We ran rev-vdW-DF2 on SiH3 adsorbed on Co/Si-terminated CoSi(100) and found that its shortest adsorbate-to-substrate Si–Co bond distance is 2.27 Å, its nearest-neighbour distance from adsorbate Si to surface Si is 2.77 Å, its shortest adsorbate-to-substrate H–Co bond distance is 1.58 Å and its longest Si–H bond in the adsorbed species is 1.74 Å.
We ran r2SCAN+rVV10 on wurtzite-structure AlN with 50% of its cation sites occupied by Sc (fully relaxed Al$_{24}$Sc$_{24}$N$_{48}$ supercell, one special quasi-random structure) (remark: this method missed its lab check) and found that its k_t² is 43.9 %.
When a substitutional Ba atom in carbon [Fd$\bar{3}$m] (N$_{defect}$ = 1E+20 cm-3, zero defect charge) is calculated with r2SCAN + T-matrix and Boltzmann transport (remark: this method missed its lab check), the decrease in the lattice contribution to the thermal conductivity at 300 K is 85 % and the 1/κ$_{defective}$ − 1/κ$_{pristine}$ at 300 K is 2.3 m K/kW.
We ran rev-vdW-DF2 on CHOH adsorbed on Cu(111) (remark: this method missed its lab check) and found that its formation energy referenced to gas-phase CH$_{4}$, H$_{2}$O and H$_{2}$ is 2.48 eV.
We ran rev-vdW-DF2 on the reaction Ta((CH3)3CN)(N(CH3)2)(NH2)* → Ta((CH3)3CN)(NH2)* + N(CH3)2* on N-terminated ε-TaN(10-11) and found that its tantalum-nitrogen distance in the activated complex (bond being broken) is 3.02 Å, its magnitude of the imaginary frequency at the transition state in the rigid-slab approximation is 72 1/cm, its net QTAIM charge on the adsorbate in the transition state is -0.14 e and its ZPE correction to the forward barrier is -0.02 eV.
When a Mo interstitial defect in α-alumina [R$\bar{3}$c] (ground-state structure at each charge state q) is calculated with r²SCAN (remark: the supercell may bias an open shell's anisotropy; not checked against measurements), the lowest principal value of the force dipole tensor at defect charge q = +2, Fermi level at the top of the valence band (positive when it dilates the crystal) is 24.7 eV, the intermediate principal value of the elastic dipole tensor (positive = expansive) for charge state +2, Fermi level at the VBM is 24.7 eV and the highest principal component of the elastic dipole tensor, P$_{max}$ (charge state +2, Fermi level at the valence band maximum, positive for expansion of the host) is 45.4 eV.
When β-Ga$_{2}$O$_{3}$:H (C2/m) with [H] = 3.2×10²¹ cm⁻³ (5.56% of the O sites) (ordered neutral dopants, 3 Ga neighbors (1 tetrahedral), undoped-host lattice (r2SCAN), site sym. m, w/o SOC) is calculated with HSE06 on r2SCAN geometries (remark: not checked against measurements; another form is close in energy, and other methods may prefer it; its carriers are neither clearly free nor bound), the shift of the valence band maximum on doping, referenced to the host atomic cores is -0.098 eV, the spectral weight P$_{Km}$(k) of the valence band edge state is 82 %, the H character at the top of the valence band is 0.2 %, the change in CBM energy due to doping, with the host atom cores as reference is 0.268 eV, the CBM spectral weight is 90 % and the H share of the CB edge is 3.0 %.
When a Hf atom (in C4H13HfN2O; bonded to 2 N and O, and to 2 O of the surface) of the adsorbed product of the step O-Hf(C5H5)(NMe2)2* + H2O → O-Hf(NMe2)2(OH)* + CpH (earlier: HfCp(NMe2)3 binds at O-H and loses NMe2 as HNMe2) on silanol-terminated SiO$_{2}$ (α-cristobalite, (101) face) with 4.9 single ≡Si–OH sites per nm² (adsorbed at an areal density of 0.61/nm²) is calculated with HSE06 ΔSCF on r2SCAN+rVV10 geometries (remark: not checked against measurements; the product may have lower forms; less sure for a transition metal in a compound), the Hf 4f7/2 binding energy shift with respect to Hf coordinated by 3 N and 5 C in gas-phase CpHf(NMe2)3 is 1.44 eV.
When 4H-SiC(0001), with one H on each top Si atom, after adsorbing 1.0 HF per nm² (lateral cell area of 0.98 nm²) is calculated with r2SCAN+rVV10 (remark: a rebuilt layer, which a real surface needn't reach; on the hexagonally stacked one of this polytype's two terraces; this method missed its lab check on level shifts), the energy of the highest occupied electronic state in the slab's upper half, with the vacuum level at zero is -6.52 eV and the LUMO level of the upper half of the slab relative to vacuum is -3.47 eV.
We ran r2SCAN+rVV10 on a surface Co atom (bonded to 7 Si, and to Si of the adsorbate; 0.4 Å below the adsorbate-free surface's top heavy atom) beside reacted SiF4 (split into F3Si (on Co) and F (on Si)) on Si-terminated bare CoSi$_{2}$(111) surface (outermost trilayer Si-Co-Si) (adsorbed at an areal density of 0.91/nm²) (remark: other products may be lower) and found that its minimum Co–Si bond length is 2.25 Å, its longest Co-Si bond distance is 2.46 Å and its surface–adsorbate Co–Si bond length is 2.29 Å.
When rocksalt-structured Al$_{0.75}$Sc$_{0.25}$N with substitutional Si (12.5% of cation sites) and charge-compensating cation vacancies (4.17% of cation sites) (fully relaxed Al$_{28}$Sc$_{12}$Si$_{6}$N$_{48}$ supercell, one special quasi-random structure) is calculated with PBEsol (remark: the same calculation in r2SCAN+rVV10 missed its lab check), the total energy difference with respect to the wurtzite phase is 114.0 meV per formula unit.
When barium-doped Hf$_{0.5}$Zr$_{0.5}$O$_{2}$ in the polar Pca2_1 phase, Ba on 3.12% of cation sites with compensating V_O on 1.56% of O sites (Zr$_{16}$Hf$_{15}$BaO$_{63}$ SQS (one configuration), (111) film, in-plane strain +3% biaxial, single domain, long axis labelled 1, polarization axis labelled 3 with its sense taken from the fluorite parent) is calculated with LDA (remark: not checked against measurements), the C44 is 75 GPa, the C55 is 57 GPa and the C66 is 92 GPa.